Calculated properties

MnSe₂O₅ (C2/c), neutral V_Mn defect, 32-atom simulation cell
functional: DFT-HSE06
mean outward shift of the defect site's first shell of neighbours: 0.208 Å
largest shift of a host atom: 0.425 Å

Cu2SnS3 (Fdd2), (010) surface, 17.1 Å film
functional: PBEsol+D3(BJ)
electron affinity: 4.89 eV

Y4Ge7 (P21), neutral Ge vacancy (site 3 of 4), 44-atom cell, Y-rich
functional: optB88-vdW
remark: doubtful: it includes the strain energy of another functional's geometry
formation energy: -1.30 eV

ordered Hf₁.₅Ti₁.₅CN₂ (P4mm), Se_N defect (site 3 of 4), 1 of 16 replaced
functional: vdW-DF
density of states within about 0.4 eV of the Fermi level: 0.264 states/eV per atom

ordered In₀.₆Al₀.₄As₀.₈Sb₀.₂ (Imm2)
functional: DFT-r2SCAN
volume: 27.3 Å³ per atom

InAl3P2As2 (P3m1), neutral P-on-Al antisite (next to 4 P), 32-atom cell, from the pure elements
functional: vdW-DF2
formation energy: 3.02 eV

IrSn₂ (Fm-3m), Mg_Sn defect, 1 of 16 replaced
functional: TM
density of states within about 0.4 eV of the Fermi level: 0.471 states/eV per atom

In₃GaAl₂N₆ (R3), neutral Al_In defect, relative to the pure elements, supercell of 24 atoms
functional: DFT (LDA)
remark: doubtful: it includes the strain energy of another functional's geometry
formation energy: -3.22 eV

ordered Sn₀.₂₅Si₁.₂₅Ge₀.₅C (Pmm2), B_C defect (site 1 of 4), 1 of 16 replaced
functional: MACE-MPA-0 (machine-learned potential)
remark: doubtful: it relaxed to a cell whose proportions differ from the given one's by over 8%
substitution energy: 0.36 eV

(111)-oriented BaBi₃ surface (Pm-3m), 11.7 Å thick film
functional: TASK
work function: 2.64 eV

Pt₅Cu₃ (R-3m)
functional: DFT (LDA)
density of states within about 0.4 eV of the Fermi level: 0.770 states/eV per atom

Ti₂Ru₃Ni₂Al₃ (P4mm), neutral V_Ni defect (next to 8 Al, 4 Ni and 2 Ru), relative to the pure elements, supercell of 40 atoms
functional: optB88-vdW
remark: doubtful: it includes the strain energy of another functional's geometry
formation energy: 1.51 eV

Ga3Al2P5 (Imm2)
functional: HISS
theoretical smallest direct gap: 2.717 eV

zinc-blende GaN (F-43m), Li_Ga defect, 1 of 16 replaced
functional: r2SCAN+rVV10
net spin moment of the cell: 1.99 μB
largest spin moment on one atom: 0.286 μB

ordered CuGaSe₀.₅Te₁.₅ (C2), Zn_Ga defect, 1 of 8 replaced
functional: DFT-r2SCAN
substitution energy: 0.04 eV

Rh₂Al₅ (P6₃/mmc), Mo_Rh defect (12-fold site), 1 of 8 replaced
functional: r2SCAN+SOC
density of states within about 0.4 eV of the Fermi level: 0.300 states/eV per atom